First-principles data

1. Ca3Ni7Zn2 (C2/m), Cu substituting for Zn, 1 in 6: r²SCAN substitution energy E<sub>sub</sub> 0.46 eV
2. Pb6STe5 (P-1), neutral Cu interstitial, 24-atom cell, from the pure elements: SCAN+rVV10 (remark: doubtful: it includes the strain energy of another functional's geometry) energy of formation 1.06 eV
3. rhombohedral Zr<sub>3</sub>C<sub>2</sub> (11-20) surface (R-3m, rhombohedral), slab thickness = 8.3 Å: GGA-PBEsol average DOS within approximately ±0.2 eV of the Fermi level 0.598 states/eV per atom
4. monoclinic Au<sub>3</sub>InSbBi (001) surface (P2<sub>1</sub>/m, monoclinic), slab thickness = 8.8 Å: HSE average DOS within approximately ±0.2 eV of the Fermi level 0.344 states/eV per atom
5. triclinic CrAu<sub>8</sub>Ag<sub>2</sub> (001) surface (P-1, triclinic), slab thickness = 7.6 Å: HSE (remark: not the ground state) average DOS within approximately ±0.2 eV of the Fermi level 0.250 states/eV per atom, spin polarisation near the Fermi level -9.31 %, highest spin moment of any atom 4.124 Bohr magnetons
6. tetragonal MgLaCoAl<sub>2</sub> (P4/mmm, tetragonal), V<sub>Al</sub><sup>0</sup> defect, 30-atom host supercell, chemical potentials taken from the elemental phases: GGA-PBEsol energy of formation 2.85 eV
7. monoclinic Y<sub>4</sub>N<sub>2</sub>STe<sub>2</sub> (C2/m, monoclinic): GGA-PBEsol CBM effective mass 0.55 m₀
8. tetragonal In<sub>3</sub>Sn (P4/mmm, tetragonal), Ge<sub>Sn</sub> defect, site fraction 1/8: PET-OMat-S (machine-learned potential) (remark: doubtful: it relaxed to a cell whose proportions differ from the given one's by over 8%) substitution energy E<sub>sub</sub> 0.46 eV
9. SrTaF7 (P21/m), (010) surface, 10.8 Å film: HSE calculated bandgap energy 7.47 eV
10. orthorhombic La<sub>2</sub>ScRh<sub>4</sub>Si<sub>3</sub> (C222, orthorhombic), Ag<sub>Rh</sub> defect (site 2 of 3), site fraction 1/12: TM average DOS within approximately ±0.4 eV of the Fermi level 0.630 states/eV per atom
11. chalcopyrite copper aluminum ditelluride, Ge<sub>Te</sub> defect, x_Ge = 6.25%: AK13 calculated largest E<sub>g</sub> near the Fermi energy 1.601 eV, calculated electronic gap between occupied and empty levels 0.000 eV [lab value: undoped CuAlTe2 (chalcopyrite, I-42d): band gap 2.06 eV (300 K)]
12. cubic SrCaPt (F-43m, cubic), V<sub>Ca</sub><sup>0</sup> defect, supercell size: 48 atoms: r²SCAN average nearest-neighbor outward relaxation at the defect site 0.379 angstrom, max. displacement of host atoms 0.379 angstrom
13. Nb5Se4 (I4/m), N substituting for Se, 1 in 12: HSE (remark: doubtful: the cell isn't fully relaxed) substitution energy E<sub>sub</sub> 1.30 eV
14. SrCa2LaRu (P4/mmm): r²SCAN+SOC average DOS within approximately ±0.4 eV of the Fermi level 0.863 states/eV per atom
15. monoclinic Sc<sub>3</sub>AsSe<sub>2</sub> (010) surface (C2/m, monoclinic), slab thickness = 5.7 Å: GGA-PBEsol surface energy γ 1.29 J/m^2
16. hexagonal In<sub>3</sub>CuAl<sub>3</sub>Ge<sub>2</sub> (P-62m, hexagonal): GGA-PBEsol E<sub>form</sub> 0.04 eV/atom
17. Ta5W3 (R32): vdW-DF-cx average DOS within approximately ±0.4 eV of the Fermi level 0.993 states/eV per atom
18. Mo2RhPt (P4/mmm), neutral Mo-on-Pt antisite, 32-atom cell, from the pure elements: PET-MAD-S 1.6 (machine-learned potential) energy of formation 1.46 eV
19. hexagonal Y<sub>6</sub>CoBiSb (P-6, hexagonal): PET-OMat-S (machine-learned potential) compression modulus 57 GPa
20. tetragonal YNb<sub>2</sub>Pd<sub>9</sub> (P4/mmm, tetragonal): r²SCAN+SOC average DOS within approximately ±0.4 eV of the Fermi level 0.864 states/eV per atom
21. triclinic MgP<sub>4</sub> (magnesium tetraphosphide) (P-1, triclinic), Pb<sub>P</sub> defect (4-fold site), site fraction 1/24: DFT-LDA (remark: doubtful: it includes the strain energy of another functional's geometry) substitution energy E<sub>sub</sub> 1.97 eV
22. tetragonal Sc<sub>3</sub>Ru<sub>2</sub>Au (110) surface (P4/mmm, tetragonal), slab thickness = 9.2 Å: MACE-MPA-0 (machine-learned potential) surface energy γ 1.51 J/m^2
23. rhombohedral ordered AlP<sub>0.4</sub>As<sub>0.4</sub>Sb<sub>0.2</sub> (R3m, rhombohedral): r²SCAN CBM effective mass 0.33 m₀
24. tetragonal Ni<sub>2</sub>HfGe<sub>2</sub> (100) surface (P4/nmm, tetragonal), slab thickness = 3.8 Å: r²SCAN+rVV10 average DOS within approximately ±0.2 eV of the Fermi level 0.619 states/eV per atom